Simulation summary

a 5-atom W cluster on TiN(111), with a full layer of F in the places of the next N, lowest form found, unreacted with the surface
functional: PBEsol
remark: the same calculation in r2SCAN+rVV10 missed its lab check; a larger cell may hold a lower, longer shape; rests on an intact structure that is metastable against reacting with the surface; an idealized termination
cluster binding energy per atom vs. separated adatoms on the surface (positive = bound): 5.00 eV
binding energy of one atom to the rest of the adsorbed cluster, relative to an isolated adatom (positive if bound): 7.19 eV
ΔE per atom relative to bulk metal: 4.07 eV
cluster binding energy per atom with respect to atoms in vacuum (> 0 if bound): 5.07 eV
fragmentation energy into adsorbed clusters of 3 and 2 atoms: 7.95 eV

2-atom Ag cluster on the bare TaC(100) surface, best structure from the search, no reaction with the substrate
functional: r²SCAN+rVV10
remark: this method missed its lab check
cluster binding energy per atom vs. separated adatoms on the surface (positive = bound): 0.26 eV
binding energy of one atom to the rest of the adsorbed cluster, relative to an isolated adatom (positive if bound): 0.53 eV
ΔE per atom relative to bulk metal: 1.09 eV
cluster binding energy per atom with respect to atoms in vacuum (> 0 if bound): 2.08 eV